First-principles data

Within PBEsol, Sc4CuAgGa6 (Fmm2) is found to have a V/N of 17 Å³ per atom.
Within PBEsol, YAuSe₂ (R-3m) (remark: without LO-TO splitting) is found to have a top zone-centre optical mode of 259 1/cm.
Within r2SCAN, RuPSe (P2₁/c) is found to have an avg. NN distance at the P site (4 neighbors) of 2.396 angstrom.
Within LDA, InGaNSb (R3m) is found to have a mean density of states in a window of roughly ±0.2 eV centred on EF of 0.379 states/eV per atom.